| crystal | space group | system | functional | remark | result |
|---|---|---|---|---|---|
| ZB indium(III) phosphide | - | C atom occupying a P lattice site, charge -1, atom: P with 4 In at 2.55 to 2.61 Å, 4.1 Å from the defect | DFT-r2SCAN | - | Bader charge of P (ground state) -0.84 e; change in the Bader charge of P (from the perfect crystal) -0.02 e |
| beta-trisilicon tetranitride | - | Mg atom occupying a Si lattice site next to a P atom occupying a Si lattice site, charge -1, atom: P with 4 N at 1.57 to 1.68 Å, part of the defect | DFT-r2SCAN | - | Bader charge of P (ground state) 3.47 e |
| an extra P atom in amorphous Ta4N5 | - | relaxed from the largest voids, mean over sites | DFT-r2SCAN | a learned potential made the glass | Bader charge of P (at rest) -0.66 e; Bader volume of P (at rest) 18.7 Å³; magnetic moment of P (at rest) 0.0 μB; distance from P to its nearest atom (at rest) 2.20 Å |
| hydroxylated α-Al2O3(0001) (15.3 bridging OH/nm²) | - | P atom (in Cl2P; bonded to 2 Cl, and to O of the surface) of reacted PCl3 (split into Cl2P (on O) and HCl (with H from the slab, with no bond to the surface)), coverage 0.73 per nm² | r2SCAN on r2SCAN+rVV10 geometries | other products may be lower | Bader charge of P (ground state) 1.78 e; Bader charge of P (with the core hole, counting its charge) 1.49 e; adsorbate's gain of Bader electrons with the core hole (which overstates the charge transfer) 0.46 |
| Cu | Fm-3m | P trapped at a vacancy, P next to 12 Cu | DFT-r2SCAN | - | Bader charge of P -0.54 e; Bader volume of P 14.8 Å³ |
| AlN | P63mc | cleavage through a sheet of P on N sites in the (10-10) plane, wurtzite structure, 1.62 P per nm² or 1 per 4 primitive cells of the plane, neutral cell, cut between atomic planes 1.79 Å apart, with Al and N outermost on both sides, with P on the relaxed surface after cleaving | DFT-r2SCAN | - | Bader charge of P -2.12 e; shortest P-Al distance 2.228 Å; height of P above the outermost host atom 0.87 Å |
| Si | Fd-3m | cleavage through a sheet of P on Si sites in the (111) plane, 1.95 P per nm² or 1 per 4 primitive cells of the plane, neutral cell, cut between atomic planes 2.36 Å apart, with P on the relaxed surface after cleaving | DFT-r2SCAN | - | Bader charge of P -1.25 e; shortest P-Si distance 2.326 Å; height of P above the outermost host atom 0.22 Å; magnetic moment of P 0.01 μB |
| 4H-SiC | P63mc | P on C's site next to interstitial N, 4H polytype, charge 0, on the C site with 4 Si at 1.88 to 1.90 Å, atom: P with 4 Si at 2.13 to 2.16 Å, part of the defect | DFT-r2SCAN | - | Bader charge of P (ground state) -2.00 e |